ωB97M-V//ωB97X-D3(BJ) run on gas-phase dissociation ZrF3(NMe2)⁺ → ZrF2(NMe2) + F⁺ (remark: not checked against measurements) finished: dissociation energy D_0 = 15.64 eV
ωB97M-V//ωB97X-D3(BJ) run on CoFCl⁻(g) → CoF⁻(g) + Cl(g) (remark: not checked against measurements) finished: dissociation energy D_0 = 5.15 eV